We ran AM05 on MgO (F-43m) (remark: doubtful: it includes the strain energy of another functional's geometry) and found that its total energy with respect to the P63/mmc structure is 81.73 meV atom⁻¹. When Hf2N2S (P-3m1) is calculated with r2SCAN, the total energy with respect to the P63/mmc structure is 15.17 meV atom⁻¹. We ran PBEsol+SOC on rhombohedral ordered ScTe0.5Se0.5 (R3m) (remark: doubtful: it includes the strain energy of another functional's geometry) and found that its total energy with respect to the P63/mmc structure is 35.36 meV atom⁻¹. When ScSe (P-6m2) is calculated with LDA (VWN) (remark: doubtful: it includes the strain energy of another functional's geometry), the total energy with respect to the P63/mmc structure is 113.7 meV atom⁻¹. We ran WC on rhombohedral MgHf2C (R-3m) (remark: doubtful: it includes the strain energy of another functional's geometry) and found that its total energy with respect to the P63/mmc structure is -20.57 meV atom⁻¹. We ran PBEsol+D3(BJ) on hexagonal gallium monoselenide (P63/mmc) (optimized from the NiAs prototype) (remark: doubtful: it includes the strain energy of another functional's geometry) and found that its total energy with respect to the P63/mmc structure is 102.1 meV atom⁻¹. We ran RPA@r²SCAN on hexagonal boron nitride (P-6m2) and found that its total energy with respect to the P63/mmc structure is 0.67 meV atom⁻¹. We ran HSE06 on alpha-copper(I) gallium oxide (remark: doubtful: it includes the strain energy of another functional's geometry) and found that its total energy with respect to the P63/mmc structure is -0.04 meV atom⁻¹.